We ran DFT-PBEsol on interstitial W in cubic Y2O3 (space group Ia-3) (in the lowest form on its migration path) (remark: the supercell may bias an open shell's anisotropy; not checked against measurements) and found that its lowest principal value of the elastic dipole (positive if it expands the crystal) (charge +2, Fermi level at the valence band top) is 6.9 eV, its middle principal value of the elastic dipole (positive if it expands the crystal) (charge +2, Fermi level at the valence band top) is 9.1 eV and its highest principal value of the elastic dipole (positive if it expands the crystal) (charge +2, Fermi level at the valence band top) is 14.3 eV.

When Ag substituting for Ir at the Σ5 (310)[001] symmetric tilt grain boundary in CsCl-type IrAl (substituting for Ir 1.3 Å from the boundary plane, one solute atom per 0.85 nm²) is calculated with DFT-r2SCAN (remark: not checked against measurements), the segregation energy from a substitutional site in bulk IrAl (negative if bound) is -0.88 eV.

When the gas-phase oxidative addition RuCl2(CO)2 + CH4 → RuH(CH3)Cl2(CO)2 is calculated with ωB97X-D3(BJ) (remark: a species has a lower, rearranged form), the C-H distance (broken bond, in the product) is 3.31 Å, the C-H Mayer bond order (broken bond, in the product) is 0.00, the Ru-C distance (new bond in the product) is 2.11 Å, the Ru-C Mayer bond order (new bond in the product) is 1.00, the Ru-H distance (new bond in the product) is 1.55 Å and the Ru-H Mayer bond order (new bond in the product) is 0.85.

When an O atom (bonded to 1 In and 3 Zn; 2.90 Å from the defect) at interstitial H (charge +1; as a hydroxyl; nearest metals Zn at 2.5 Å, Zn at 2.6 Å, Zn at 2.6 Å, Zn at 2.7 Å and Zn at 2.9 Å) in amorphous In-Zn oxide (In:Zn = 1:2) is calculated with LAK on r2SCAN geometries (remark: such values missed their lab check; a learned potential made the glass), the quadrupole coupling C_Q of ¹⁷O is -2.11 MHz.

We ran DFT-r2SCAN on a Si dangling bond (backed by three Si, a centre of the Pb family) with added O near the interface of Si4O5N2 on Si(001) (0.9 Å into the Si from interface 1) (remark: one site in one model; shallow levels aren't counted; a lower structure may be missing; the passivant also bonds to other atoms; its rebonding leaves an atom further out short of a bond) and found that its stable charge across the gap of Si is 0.00 e.

We ran PBEsol on HSE06 geometries on the point defect Mo<sub>Ga</sub> in beta-gallium oxide (charge +1, spin 1, on the Ga site with 6 O at a mean 2.00 Å, about C1 symmetry, nucleus: Ga with 4 O at 1.82 to 1.87 Å, 3.4 Å from the atom with the most spin) (remark: the sign means little, as η is near 1) and found that its quadrupole coupling eQVzz/h of ⁶⁹Ga is -22.2 MHz.

We ran one-shot HSE06 on r2SCAN+rVV10 orbitals and geometries on an antipolar Pbca HfO<sub>2</sub> (001) slab in vacuum (6 cation layers) (indexed on a 10.0 × 5.2 × 5.0 Å cell, clean surfaces, 1 Ti substituting for Hf per 52 Å² cell, dopants in the surface cation layer) (remark: not checked against measurements; the k-mesh can miss a band edge) and found that its ionisation energy (face near the dopants) is 7.29 eV, its ionisation energy (far face) is 7.84 eV, its electron affinity (face near the dopants) is 2.38 eV, its electron affinity (far face) is 2.93 eV and its computed band gap (counting any surface states) is 4.9 eV.

When an orthorhombic (Pca2_1) HfO<sub>2</sub>(001) ferroelectric capacitor with Mo(110) electrodes at zero bias (8 cation planes thick, bcc Mo strained to fit the film, abrupt single-domain model, polarization counted from cubic fluorite, with 1/2 H added for each outermost cation at its top interface, polarized away from the top interface) is calculated with RPBE on r2SCAN+rVV10 geometries (remark: not checked against measurements), the shift of the top interface's electron barrier from the stoichiometric interface's is -0.11 eV.

When an O atom (of a hydroxyl; neighbours Ga at 1.90 Å (which has 5 O), In at 2.08 Å (5 O); H at 0.987 Å; 0.99 Å from the defect) at interstitial H (charge +1; as a hydroxyl; nearest metals Ga at 2.5 Å, In at 2.7 Å, In at 2.8 Å, Ga at 3.1 Å and In at 3.1 Å) in amorphous indium gallium oxide with an atomic In:Ga ratio of 2:1 is calculated with LAK on r2SCAN geometries (remark: such values missed their lab check; a learned potential made the glass; includes a lasting rearrangement of the glass), the quadrupole coupling C_Q of ¹⁷O is 6.91 MHz and the field-gradient asymmetry η is 0.76.

When the band of the bend of OH bonded to two Hf (the lower in wavenumber of 2 such; 2 modes per cell) at the reacting site before the step O-H* + MoOCl4 → O-MoOCl3* + HCl on hydroxylated m-HfO<sub>2</sub>(-111) surface (OH coverage: 2.3 nm⁻² terminal, 2.3 nm⁻² bridging) (lateral cell size 1.3 nm²) is calculated with DFT-PBEsol (remark: not checked against measurements; other bonds also changed, which the equation doesn't show; rough, from few k-points), the infrared intensity (per cell, summed over both in-plane directions) is 270 km/mol.

We ran DFT-r2SCAN on an interstitial O2 molecule in amorphous Ga-Zn oxide (Ga:Zn = 5:1) (mean over sites beside voids) (remark: a learned potential made the glass; not checked against measurements, and a related check on crystals missed) and found that its effective correlation energy U is 0.17 eV.

When the H_i-N_i defect pair in niobium (space group Im-3m, no. 229) (108-site supercell, pair separation 4.08 Å, 1 common host neighbor, H coordinated by 4 Nb and N by 6 Nb) is calculated with RPBE on rescaled r2SCAN geometries (remark: not checked against measurements; the interaction reaches far, so further shells and periodic images may matter), the binding energy (positive if they attract) is 0.074 eV.

When an O atom (bonded to 1 In and 2 Ga; 3.25 Å from the defect) at an O vacancy (charge 0; the missing O was bonded to 3 In; nearest metals In at 1.7 Å, In at 2.0 Å, In at 2.3 Å, Ga at 3.0 Å and Ga at 3.5 Å) in amorphous In-Ga-Zn oxide (In:Ga:Zn = 3:2:1) is calculated with HSE06 on r2SCAN geometries (remark: such values missed their lab check; a learned potential made the glass), the quadrupole coupling C_Q of ¹⁷O is 4.85 MHz.

When gaseous NbO2F (name: fluorodioxoniobium) is calculated with binary-encounter-Bethe (BEB) theory on G0W0 levels//ωB97X-D3(BJ) (remark: not checked against measurements), the total electron-impact ionization cross section at 100 eV is 8.81 Å², the total electron-impact ionization cross section at 200 eV is 7.67 Å², the total electron-impact ionization cross section at 500 eV is 4.86 Å² and the total electron-impact ionization cross section at 1000 eV is 3.04 Å².

We ran DD-r2SCAN on the point defect Ta<sub>Ga</sub> in zincblende gallium arsenide (space group F-43m, no. 216) (N↑ − N↓ equivalent to 0 μB at q = +2 and 1 μB at q = +1) (remark: such values missed their lab check) and found that its emission width at 0 K (electron capture at charge +2) is 0.12 eV.

When Au diffusion along the coincidence interface of Rh(111) with Ti-terminated TiN(111) (matched at 16:13 surface cells, rotated by 13.9°, TiN strained by -0.4% and -0.4%) is calculated with DFT-PBEsol (remark: the same calculation in r2SCAN missed its lab check; an idealized interface; metastable, as the host can rebuild around the defect), the energy of the pair of substitutional Au and a vacancy on Rh sites above the most stable state of Au there is 1.35 eV.

We ran HISS on a Si dangling bond (backed by two Si and one Ge, a centre of the Pb family) with added Cl near the interface of SiO2 on Si0.5Ge0.5(001) strained to Si (0.9 Å into the Si0.5Ge0.5 from interface 1) (remark: one site in one model; the site was built around H, so may be tight; a lower structure may be missing; not checked against measurements) and found that its passivation reaction energy (negative if exothermic) exchanging atoms with Cl2 molecules (Fermi level at mid-gap of Si0.5Ge0.5) is -2.65 eV and its passivation reaction energy (negative if exothermic) from HCl, releasing 1/2 H2 (Fermi level at mid-gap of Si0.5Ge0.5) is -1.64 eV.

When the water-phase oxidation of Ge-H in the SiGe model cluster Ge(SiH<sub>3</sub>)<sub>3</sub>-H by H<sub>2</sub>O<sub>2</sub> with HCl (3 extra waters included explicitly, relative to the preassociated etchant at 1 M, single-step oxidation path) is calculated with ωB97M-V/C-PCM//B3LYP-D4 (remark: this method missed its lab check; ωB97M-V's barriers for Ge and SiGe are far above those from measured etch rates), the Gibbs energy barrier at 25 °C (largest rise from the reactants or any minimum reached first) is 125.7 kJ/mol and the log10 of the Eyring rate per bond in s⁻¹ (25 °C, 1 mol/L of preassociated etchant) is -9.2.

When an O atom (bonded to 3 Zn; 3.11 Å from the defect) at an O vacancy (charge +2; the missing O was bonded to 2 In and 1 Zn; nearest metals In at 2.4 Å, In at 2.4 Å, Zn at 2.7 Å, Zn at 3.0 Å and Zn at 3.4 Å) in amorphous indium zinc oxide with an atomic In:Zn ratio of 1:3 is calculated with LAK on r2SCAN geometries (remark: such values missed their lab check; a learned potential made the glass), the quadrupole coupling C_Q of ¹⁷O is 4.28 MHz.

We ran DFT-r2SCAN on Al substituting for Si at the coincidence interface of C54 TiSi<sub>2</sub>(001) with Ta-terminated WC-type TaN(0001) (one solute per 1.38 nm² of interface, 7:19 surface-cell match, rotation angle 4.2°, TaN under -1.2% and -1.8% in-plane strain, a shortest, c longest) (remark: not checked against measurements; an idealized interface, with no sites tried inside the TaN; the host has moments that may be an artifact; the conductor would break within itself first) and found that its free-surface segregation energy from a substitutional site in bulk TiSi2 (negative if bound) (solute on the TaN fracture surface) is -0.27 eV.

We ran HSE06 on r2SCAN geometries on an O atom (bonded to 3 In and 1 Ga; 3.73 Å from the defect) at an O vacancy (charge +2; the missing O was bonded to 4 In; nearest metals In at 2.1 Å, In at 2.4 Å, In at 2.4 Å, In at 2.7 Å and In at 3.6 Å) in amorphous mixed oxide of indium, gallium and zinc in the atomic proportions 10:1:1 (remark: such values missed their lab check; a learned potential made the glass) and found that its quadrupole coupling C_Q of ¹⁷O is 4.05 MHz.

When the (Va<sub>N</sub>–H<sub>i</sub>) defect complex in boron nitride (space group F-43m, no. 216) (charge +1, spin 1/2, about C3v symmetry, nucleus: N with 4 B at 1.54 to 1.56 Å, 2.21 Å from the atom with the most spin, mean of 3 alike) is calculated with DFT-HSE06 (remark: the sign means little, as η is near 1), the quadrupole coupling eQVzz/h of ¹⁴N is 0.23 MHz and the field-gradient asymmetry η is 0.94.

When the (Hf<sub>La</sub>–N<sub>O</sub>) defect complex in A-lanthanum oxide (charge 0, on the O site with 4 La at 2.37 to 2.45 Å, atom: N with 1 Hf at 1.96 Å and 3 La at 2.39 Å, part of the defect) is calculated with r2SCAN ΔSCF (remark: such values missed their lab check), the core-level N 1s binding-energy shift (relative to N on O's site at charge -1) is 0.81 eV, the initial-state part of the N 1s shift (relative to N on O's site at charge -1) is 0.60 eV and the final-state (screening) part of the N 1s shift (relative to N on O's site at charge -1) is 0.21 eV.

We ran a mean-field microkinetic model on RPBE//rev-vdW-DF2 (worse than guessing on published processes) on thermal ALD of NiSi on Ni/Si-terminated NiSi(010) (axes b < a < c) from Ni(iPr-amd)2, then SiH4 (doses: 10 Pa for 2 s then 100 Pa for 10 s, with 5 s purges, iPr-amd: N,N'-diisopropylacetamidinate) (remark: this model missed its lab check; may include a sideways shift of the top layer, which this method favours; growth from the precursor alone may be false; the precursor already loosens a ligand as it lands; the model has no sink for the precursor's carbon, so any that stays limits growth; saturation is unsure, as dense layers rebuild the surface; no growth of NiSi; that may be false, as this functional puts deposition too far uphill) and found that its net Ni growth per cycle (100 °C) is 0.00 atoms/nm², its net Si growth per cycle (100 °C) is 0.00 atoms/nm², its net Ni growth per cycle (200 °C) is 0.00 atoms/nm², its net Si growth per cycle (200 °C) is 0.00 atoms/nm², its net Ni growth per cycle (300 °C) is 0.00 atoms/nm² and its net Si growth per cycle (300 °C) is 0.00 atoms/nm².

When Sb 4-atom cluster supported on TiN(111) with a complete F layer occupying the next layer of N sites (best structure from the search, no reaction with the substrate) is calculated with DFT-PBEsol (remark: the same calculation in r2SCAN+rVV10 missed its lab check; rests on an intact structure that is metastable against reacting with the surface; an idealized termination), the binding energy per atom against isolated adatoms (positive if bound) is 2.62 eV and the energy to detach one atom as an isolated adatom is 4.36 eV.

We ran r2SCAN+rVV10 on a Ge dangling bond, two Ge and one Si backbonds, near the SiO<sub>2</sub>/Si<sub>0.25</sub>Ge<sub>0.75</sub>(001) interface with relaxed Si<sub>0.25</sub>Ge<sub>0.75</sub> (0.5 Å into the Si0.25Ge0.75 from interface 2, total charge 0, reaction: Ge• + HF → Ge-F + H) (remark: one path at one site in one model; a route with other bond changes is lower; not checked against measurements) and found that its energy of the transition state relative to the neutral dangling bond alone and HF in the gas is 1.43 eV.

We ran DD-PBE0 on HSE06 geometries on the (N<sub>O</sub>–N<sub>O</sub>) defect complex in tetragonal germanium dioxide (charge 0, spin 1, about C2h symmetry, nucleus: O with 3 Ge at 1.88 to 1.91 Å, 2.68 Å from the atom with the most spin, mean of 4 alike) and found that its isotropic ¹⁷O hyperfine coupling a is -4.24 MHz, its axial ¹⁷O hyperfine coupling b (A∥ = a + 2b) is -2.38 MHz, its quadrupole coupling eQVzz/h of ¹⁷O is 7.59 MHz and its net spin on the atom (in its Voronoi cell) is 0.030 electrons.

We ran DFT-r2SCAN on the (N<sub>O</sub>–Va<sub>O</sub>) defect complex in α-alumina (space group R-3c, no. 167) (spin state with total moment 0 μB for defect charge +3 and 1 μB for defect charge +2, metastable form of the defect at charge +3) (remark: one charge would lose its carrier to a band; such values missed their lab check) and found that its relaxation energy (charge +2, from the geometry of charge +3) is 4.46 eV.

When the band of the Mo-Cl stretch of Cl bonded to Mo (mixed with the In-O stretch of OH bonded to Ga and In; one mode per cell) at the reacting site before the step O-MoO2Cl* + H2O → O-MoO2(OH)* + HCl (earlier: MoO2Cl2 binds at O-H and loses Cl as HCl) on amorphous InGaZnO<sub>4</sub> slab bearing 6.9 OH per square nanometer of surface (lateral cell size 1.2 nm²) is calculated with DFT-PBEsol (remark: such values missed their lab check in r2SCAN+rVV10; one small patch, and a learned potential made the glass; less sure, as it couples to atoms that were held), the harmonic wavenumber is 397 cm-1.

We ran DLPNO-CCSD(T)/CBS//B3LYP-D4 plus ωB97M-V/SMD solvation on the aqueous reaction HF + H4F2N2Si2 (SMILES F[Si]1(F)N[SiH2]N1) → SiF3(NHSiH2NH2) (undissociated molecules at 1 mol/L in pure water, no explicit solvent) (remark: checked against only a few measurements; the continuum hydrates HF too weakly) and found that its Gibbs energy of reaction at 25 °C is -124.0 kJ/mol.

When the point defect Pb<sub>Ga</sub> in wurtzite gallium nitride (charge 0, spin 1/2, about C3v symmetry, nucleus: Pb with 4 N at 2.23 to 2.25 Å, part of the defect, 2.25 Å from the atom with the most spin) is calculated with DFT-HSE06 (remark: the isotropic part lacks core polarization), the principal ²⁰⁷Pb hyperfine value (smallest in size) is 25152 MHz, the principal ²⁰⁷Pb hyperfine value (middle in size) is 25161 MHz and the principal ²⁰⁷Pb hyperfine value (largest in size) is 25161 MHz.

We ran DFT-r2SCAN on an O atom (bonded to 2 In and 2 Zn; 3.57 Å from the defect) at interstitial H (charge +1; as a hydroxyl; nearest metals In at 2.5 Å, In at 2.6 Å, Zn at 2.7 Å, In at 2.8 Å and Zn at 2.9 Å) in amorphous In-Zn oxide (In:Zn = 2:1) (remark: not checked against measurements; a learned potential made the glass; without the cell's charged background, about 0.2 eV higher per unit of positive charge; with the core hole its sign may differ) and found that its initial-state O 1s binding-energy shift (relative to its element's mean in the defect-free film) is -0.01 eV and its initial-state O 1s binding-energy shift (relative to the same atom without the defect) is 0.26 eV.